First-principles data

AlCsO8Se2 in P-3, #147 | phonons at Γ and the response to a field (r2SCAN) | static permittivity, as AMSET was given it: 6.1 | polar phonon's effective energy: 36 meV
CoPd in Cmcm | phonons alone in PBEsol, with the spins held in order, at 300 K | phonon-limited mean free path of electrons at 300 K: 51.5 nm | phonon-limited resistivity at 300 K: 3.62 μΩ cm
NiAs-type CuSn | DFT (r2SCAN) | shear modulus: 42 GPa | Young's modulus: 109 GPa
AgAlSSe in Cc, #9 | TASK | computed excess of the least direct gap over the band gap in TASK: 0.00 eV
Zn2TiON2 in Cmc21 | DFT (r2SCAN) | Debye mean of the sound speeds: 3.65 km/s | highest sound speed in any direction: 7.15 km/s | lowest sound speed in any direction: 3.10 km/s | acoustic impedance of a polycrystal: 35.1 MRayl | least lattice thermal conductivity at 300 K by Cahill's model: 1.16 W/(m K)
CaLiMgN3Si in C2/m, #12 | DFT (r2SCAN) | volume: 11.6 Å³ per atom
Nb3Se2 in I4/mmm, #139 | DFT (r2SCAN) | phonon-limited resistivity at 300 K: 27.8 μΩ cm
BPSi2 in P-4m2, #115 | hybrid DFT (HSE06) | computed band gap: 0.00 eV
LaN6Ti4 in Cmcm, #63 | r2SCAN+DMFT at 600 K with no U on the anions | weight of the conductivity under 0.5 eV by DMFT, as a share of the bands': 95 % | daylight transmittance of a metal's 10 nm film by DMFT: 60 % | solar absorptance of a flat surface by DMFT: 67.1 % | absorption coefficient at 5000 nm by DMFT: 22.2 per μm | reflectance at 5000 nm by DMFT: 78 % | paramagnet's gap in DMFT's optics: 0.0 eV
O22Sn5W8 in P6_3/m, #176 | DFT (r2SCAN) | shear modulus: 40 GPa | Young's modulus: 102 GPa
chalcopyrite GaLiTe2 | DFT (r2SCAN) | lattice thermal conductivity in its best direction at 300 K by the Boltzmann equation in r2SCAN: 8.14 W/(m K)
Ca3Au2Bi2 in Cmmm, (021) surface | DFT (r2SCAN) | surface energy: 0.61 J/m²
Ag6Zn7 in R-3m, (20-25) surface | DFT (r2SCAN) | work function: 4.45 eV
Hf2Sb3Te in Cm, #8 | r2SCAN+rVV10 | shear modulus: 52 GPa | Young's modulus: 129 GPa
ordered CuInSe1.5S0.5 in C2, #5 | hybrid DFT (HSE06) | computed least direct gap: 0.88 eV | computed band gap with spin-orbit coupling: 0.82 eV; vs expt.: CuInSe1.5S0.5 (alloy, I-42d): band gap = 1.0 eV (film, spray pyrolysis)
Y2Zn17 in R-3m, #166, gap: HSE06, wavelength: 248, period: 100, width: 30, height: 150 | Meep, on PBEsol | wire-grid extinction ratio at 248 nm: 21.4 dB | wire-grid transmittance at 248 nm: 58 %
Sr2ScF7 in P21/c, (10-2) surface | DFT (r2SCAN) | surface energy: 0.59 J/m²
CoHf2 in I4/mcm, #140, (211) slab | DFT (r2SCAN) | work function: 4.04 eV
AgNb3O8 in Ibam, #72 | Boltzmann equation in r2SCAN | share of the lattice thermal conductivity that is tunnelling between modes at 300 K by the Boltzmann equation in r2SCAN: 41.30 % | ratio of the lattice thermal conductivity in r2SCAN at 300 K in the best direction to that in the worst: 1.25 | lattice thermal conductivity in r2SCAN at 300 K in the worst direction: 1.90 W/(m K) | mean width of the phonons, as a share of their frequency, in r2SCAN at 300 K: 5.2 % | mean lattice thermal conductivity at 300 K by the Boltzmann equation in r2SCAN: 2.13 W/(m K)
S2TeZn3 in Fdd2, #43 | r2SCAN+rVV10 | density: 4.88 g/cm³ | energy above competing phases: 42 meV/atom | cohesive energy: 3.07 eV/atom
CaGe2O5 in Pbam, #55 | hybrid DFT (HSE06) | computed least direct gap: 4.89 eV | computed band gap with spin-orbit coupling: 4.89 eV | density: 5.07 g/cm³ | energy above competing phases: 5 meV/atom; vs expt.: CaGe2O5 (phase not stated): density = 4.86 g/cm³
Mo5W in Cmmm, #65 | linear response in r2SCAN | electron-phonon coupling λ: 0.39
O4Sc2Y in Pm, #6 | DFT (r2SCAN) | formation energy: -3.62 eV per atom
F6MgNi in R-3, #148 | DFT (r2SCAN) | formation energy: -2.50 eV per atom